{"formula": "YCuZnAl2", "sg": "I4mm", "xc": "r2SCAN", "calculated band gap [eV]": 0.00}
{"formula": "BaCaAsH", "sg": "P63mc", "xc": "HSE06", "calculated band gap [eV]": 2.39}
{"formula": "BiNb4Se8", "sg": "Imm2", "xc": "HSE06", "calculated band gap [eV]": 0.00}
{"formula": "chalcopyrite Ga0.5Al0.5N", "xc": "HSE06", "calculated band gap [eV]": 4.23}
{"formula": "Mn2AsTe2", "sg": "R-3m", "xc": "HSE06", "calculated band gap [eV]": 0.00}
{"formula": "CaSc2Ag3", "sg": "P4/mmm", "xc": "r2SCAN", "calculated band gap [eV]": 0.00}
{"formula": "K2PdBr4Cl2", "sg": "C2/m", "xc": "HSE06", "calculated band gap [eV]": 1.43}
{"formula": "scheelite-type ErVO4", "xc": "r2SCAN", "remark": "4f levels left out", "calculated band gap [eV]": 3.05}
{"formula": "La2MgAu4Sn3", "sg": "P-4m2", "xc": "r2SCAN", "calculated band gap [eV]": 0.00}
{"formula": "SrHf7O15", "sg": "P1", "xc": "HSE06", "calculated band gap [eV]": 5.94}
{"formula": "NaYPuBr6", "sg": "P-31c", "xc": "HSE06", "calculated band gap [eV]": 1.44}
{"formula": "Rb2NpSnTe4", "sg": "P2/m", "xc": "HSE06", "calculated band gap [eV]": 0.56}
{"formula": "Tl3Bi(PO4)2", "sg": "P-3m1", "xc": "r2SCAN", "calculated band gap [eV]": 3.97}
{"formula": "LaAu2Sn", "sg": "P63/mmc", "xc": "r2SCAN", "calculated band gap [eV]": 0.00}
{"formula": "Li3Y2NpS6", "sg": "C2/m", "xc": "r2SCAN", "calculated band gap [eV]": 1.07}
{"formula": "Hf4GeP7", "sg": "Pm", "xc": "r2SCAN", "calculated band gap [eV]": 0.00}
{"formula": "Cs3Tl2Br5Cl2", "sg": "I4/mmm", "xc": "HSE06", "calculated band gap [eV]": 0.00}
{"formula": "NbPd9Ga2", "sg": "P4/mmm", "xc": "r2SCAN", "calculated band gap [eV]": 0.00}
{"formula": "Sr3Al2WO9", "sg": "P-3m1", "xc": "r2SCAN", "calculated band gap [eV]": 2.48}
{"formula": "TlCr2PaO8", "sg": "C2/m", "xc": "HSE06", "calculated band gap [eV]": 2.05}
{"formula": "ordered CaMg0.5Zn0.5", "sg": "P4/mmm", "xc": "r2SCAN", "calculated band gap [eV]": 0.00}
{"formula": "Rb2LiLuCl6", "sg": "Fm-3m", "xc": "HSE06", "calculated band gap [eV]": 6.74}
{"formula": "Ag5(AsO4)F2", "sg": "Amm2", "xc": "HSE06", "calculated band gap [eV]": 1.17}
{"formula": "rock-salt RbF", "sg": "Fm-3m", "measured": "band gap = 10.3 eV (NaCl structure)", "xc": "HSE06", "calculated band gap [eV]": 7.64}